Within transition-state theory on r2SCAN+rVV10 (no better than guessing on published processes), the initial uptake of bis(tert-butylimido)bis(dimethylamido)molybdenum with no inhibitor on uncovered Mo(110) compared with a SiOCH surrogate, methylated amorphous SiO2 carrying 2.8 Si-bound CH3 and 1.4 OH per nm² (precursor at 10 Pa) (remark: this method missed its lab check on sticking probabilities; first steps on ideal surfaces, not a film's selectivity; one patch of a glass that a learned potential made; the slab may have a lower form; this approach missed its lab check on selectivity; uptake on Mo(110) may be too high) is found to have a log10 of the relative uptake rate on Mo(110) versus SiOCH at 150 °C of 0.0, a log10 of the relative uptake rate on Mo(110) versus SiOCH at 250 °C of 0.2 and a log10 of the relative uptake rate on Mo(110) versus SiOCH at 350 °C of 1.1.